Simulation summary

Formula; System; Theory; Remark; Result
vapor-phase conversion of MoO2(C2H5)Br and Zn(C2H5)2 into MoO2(C2H5)2 and Zn(C2H5)Br by exchange of ligands; -; r2SCAN-D4 on a saddle from the learned potential OrbMol-v2; "not checked against measurements; DFT didn't confirm this saddle"; transition-state electronic energy relative to the separated reactants (singlet path) -25.7 kJ/mol
gas-phase reaction Ti(N(CH3)2)4 + cyclo[NHSiH2NHSiH2] → Ti(NHSiH2NHSiH2N(CH3)2)(N(CH3)2)3; "second reactant: a molecular model of a silazane ring of two Si; surface modeled: silicon nitride"; PBE0-D3(BJ) on a saddle from the learned potential OrbMol-v2; "not checked against measurements; DFT didn't confirm this saddle; a structure keeps a stray imaginary mode"; transition-state electronic energy relative to the separated reactants (singlet path) -27.3 kJ/mol
gas-phase protolysis Cu(hfac)(cod) + HCl → Cu(cod)Cl + Hhfac; Hhfac: hexafluoroacetylacetone (enol), cod: 1,5-cyclooctadiene, hfac: hexafluoroacetylacetonate; PBE0-D3(BJ) on a saddle from the learned potential OrbMol-v2; "not checked against measurements; DFT didn't confirm this saddle"; transition-state electronic energy relative to the separated reactants (singlet path) -1.4 kJ/mol
the gas-phase silylation TaH3Cp2 + SiH4 → TaH2(SiH3)Cp2 + H2; -; PBE0-D3(BJ) on a saddle from the learned potential OrbMol-v2; "not checked against measurements; DFT didn't confirm this saddle"; transition-state electronic energy relative to the separated reactants (singlet path) 123.2 kJ/mol
the gas-phase ligand exchange RuF5 + SiH2I2 → RuF4I + SiH2FI; -; r2SCAN-D4 on a saddle from the learned potential OrbMol-v2; "not checked against measurements; DFT didn't confirm this saddle"; transition-state electronic energy relative to the separated reactants (quartet path, step 2 of 3) -23.4 kJ/mol
the gas-phase ligand exchange Nb(CH3O)5 + Zn(C2H5)2 → Nb(C2H5)(CH3O)4 + Zn(C2H5)(CH3O); -; ωB97M-V on a saddle from the learned potential OrbMol-v2; "not checked against measurements; DFT didn't confirm this saddle"; transition-state electronic energy relative to the separated reactants (singlet path) -51.3 kJ/mol
the gas-phase protolysis Si(OCH3)4 + HCl → SiCl(OCH3)3 + CH3OH; -; PW6B95-D3(BJ) on a saddle from the learned potential OrbMol-v2; "not checked against measurements; DFT didn't confirm this saddle"; transition-state electronic energy relative to the separated reactants (singlet path) 48.2 kJ/mol
gas-phase reaction Ru(C2H5)Cp(CO)2 + SiH3NHSiH3 → Ru(N(SiH3)2)Cp(CO)2 + C2H6; "second reactant: a molecular model of an imide bridge; surface modeled: silicon nitride"; ωB97M-V on a saddle from the learned potential OrbMol-v2; "not checked against measurements; DFT didn't confirm this saddle"; transition-state electronic energy relative to the separated reactants (singlet path, step 2 of 2) 188.5 kJ/mol
vapor-phase conversion of NiCl2 into NiHBrCl2 via HBr oxidative addition; -; PBE0-D3(BJ) on a saddle from the learned potential OrbMol-v2; "not checked against measurements; DFT didn't confirm this saddle"; transition-state electronic energy relative to the separated reactants (triplet path) 216.0 kJ/mol
the gas-phase protolysis PtCl2(CO)2 + PH3 → Pt(PH2)Cl(CO)2 + HCl; -; r2SCAN-D4 on a saddle from the learned potential OrbMol-v2; "not checked against measurements; DFT didn't confirm this saddle"; "transition-state electronic energy relative to the separated reactants (singlet path, step 1 of 2) 9.0 kJ/mol; transition-state electronic energy relative to the separated reactants (singlet path, step 2 of 2) 61.7 kJ/mol"
gas-phase oxidative addition CuCp + CH4 → CuH(CH3)Cp; -; PW6B95-D3(BJ) on a saddle from the learned potential OrbMol-v2; "not checked against measurements; DFT didn't confirm this saddle"; transition-state electronic energy relative to the separated reactants (triplet path) 301.6 kJ/mol
gas-phase formation of Ir(NH2)2F4 and HF from Ir(NH2)F5 and NH3 by protonolysis; -; r2SCAN-D4 on a saddle from the learned potential OrbMol-v2; "not checked against measurements; DFT didn't confirm this saddle; strong spin-orbit coupling is left out"; "transition-state electronic energy relative to the separated reactants (quartet path, step 1 of 2) 95.9 kJ/mol; transition-state electronic energy relative to the separated reactants (quartet path, step 2 of 2) -3.2 kJ/mol"
vapor-phase conversion of PtF6 and SiCl4 into PtClF5 and SiCl3F by exchange of ligands; -; PBE0-D3(BJ) on a saddle from the learned potential OrbMol-v2; "not checked against measurements; DFT didn't confirm this saddle; strong spin-orbit coupling is left out"; transition-state electronic energy relative to the separated reactants (triplet path, step 1 of 2) -13.7 kJ/mol
gas-phase insertion Ru(CH3)Cp(CO)2 + SiCl2 → Ru(SiCl2CH3)Cp(CO)2; -; PW6B95-D3(BJ) on a saddle from the learned potential OrbMol-v2; "not checked against measurements; DFT didn't confirm this saddle"; transition-state electronic energy relative to the separated reactants (singlet path) 63.6 kJ/mol
gas-phase protolysis Rh(C2H4)2(acac) + HI → Rh(C2H4)2I + Hacac; Hacac: acetylacetone (enol), acac: acetylacetonate; r2SCAN-D4 on a saddle from the learned potential OrbMol-v2; "not checked against measurements; DFT didn't confirm this saddle"; transition-state electronic energy relative to the separated reactants (singlet path) 10.0 kJ/mol
the gas-phase silylation ReCl5 + SiH2Cl2 → Re(SiHCl2)Cl4 + HCl; -; PW6B95-D3(BJ) on a saddle from the learned potential OrbMol-v2; "not checked against measurements; DFT didn't confirm this saddle; strong spin-orbit coupling is left out"; transition-state electronic energy relative to the separated reactants (triplet path) 102.8 kJ/mol
the gas-phase ligand exchange MoO2F2 + TiCl4 → MoO2ClF + TiCl3F; -; PBE0-D3(BJ) on a saddle from the learned potential OrbMol-v2; "not checked against measurements; DFT didn't confirm this saddle"; transition-state electronic energy relative to the separated reactants (singlet path, step 1 of 2) -12.1 kJ/mol
gas-phase formation of IrI(CO)4 and H2 from IrH(CO)4 and HI by protonolysis; -; ωB97M-V on a saddle from the learned potential OrbMol-v2; "not checked against measurements; DFT didn't confirm this saddle"; transition-state electronic energy relative to the separated reactants (singlet path) 135.2 kJ/mol
gas-phase oxidative addition Ru(tmm)(CO)2 + Cl2 → Ru(tmm)Cl2(CO)2; tmm: trimethylenemethane; PW6B95-D3(BJ) on a saddle from the learned potential OrbMol-v2; "not checked against measurements; DFT didn't confirm this saddle"; transition-state electronic energy relative to the separated reactants (singlet path) 5.6 kJ/mol
vapor-phase conversion of MoI4 into MoHI5 via HI oxidative addition; -; PW6B95-D3(BJ) on a saddle from the learned potential OrbMol-v2; "not checked against measurements; DFT didn't confirm this saddle"; transition-state electronic energy relative to the separated reactants (singlet path) 78.9 kJ/mol